Within PBEsol, Ag$_3$RhCa$_4$ (space group R$\bar{3}$m) is found to have a heat of formation of -0.29 eV atom⁻¹. A (001) surface slab of ZrMgSb (roughly 7 angstroms thick, using the ordered phase's crystallographic axes) was studied in PBEsol, where its unit-cell parameter a equals 4.314 angstrom, its average nearest-neighbor distance ⟨d$_{NN}$⟩ equals 3.051 angstrom and its separation of the outermost nuclei along the surface normal equals 4.522 angstrom.